Simulation summary

crystal; symmetry; system; functional; remark; formation energy [eV/atom]
MgSnAt4; C2/m; sheet, 1 layer; r2SCAN+rVV10; doubtful: it includes the strain energy of another functional's geometry; -0.8
Pb5STe3Se; Imm2; -; DFT-HSE06; -; -0.5
Pb4SrSe4S; Immm, orthorhombic; -; PET-OMat-S (machine-learned potential); -; -0.9
Ni2PdPtFe2; P4/mmm, tetragonal; -; MACE-MPA-0 (machine-learned potential); -; -0.1